[binary-encounter-Bethe (BEB) theory on G0W0 levels//ωB97X-D3(BJ)] gaseous Sb2, name: diantimony (remark: this method missed its lab check): maximum total electron ionization cross section σ_max = 11.4 Å²
[RPBE//r²SCAN+rVV10] bare α-quartz SiO2(0001) closed by siloxane bridges, etch step (*O)2SiF2 + HF(g) + HF(g) → (*O)SiF3 + *OH + HF(g) (HF breaking the Si-O back bond, with a second HF as the proton's relay; once the site has reacted with 2 HF), cell area 1.44 nm² (remark: not checked against measurements): energy change on co-adsorbing the two unreacted molecules (negative means bound) = -0.21 eV, energy of the separated products relative to the separated reactants = -0.10 eV, reaction energy from separated reactants to separated products at the most favorable site found = -0.39 eV, energy of the adsorbed products relative to the separated reactants = -0.19 eV
[DFT (r2SCAN)] cubic CoSi (space group P213), freestanding (100) thin film (t = 1.75 nm), 32-atomic-layer slab, both sides Co/Si-terminated and cleaved 0.87 Å above the next Co/Si plane, top side covered by an ordered O overlayer (5.2 atoms nm⁻²), at 300 K, current parallel to the more conductive in-plane <100> axis, atomic-sphere projection (remark: magnetic here, unlike the bulk, perhaps spuriously): relative contribution of atomic layer 24 from the top (cobalt) to the ballistic conductance = 7.3 %, relative contribution of atomic layer 25 from the top (cobalt) to the ballistic conductance = 8.3 %, relative contribution of atomic layer 26 from the top (silicon) to the ballistic conductance = 0.6 %, relative contribution of atomic layer 27 from the top (silicon) to the ballistic conductance = 0.5 %, relative contribution of atomic layer 28 from the top (cobalt) to the ballistic conductance = 7.8 %, relative contribution of atomic layer 29 from the top (cobalt) to the ballistic conductance = 13.2 %
[HSE06 on r²SCAN geometries] amorphous In-Ga oxide (In:Ga = 1:2), Ga atom (bonded to 4 O at 1.84 to 1.87 Å), defect-free, quenched sample 7 (remark: such values missed their lab check; a learned potential made the glass): nuclear quadrupole coupling constant C_Q of ⁷¹Ga = 12.9 MHz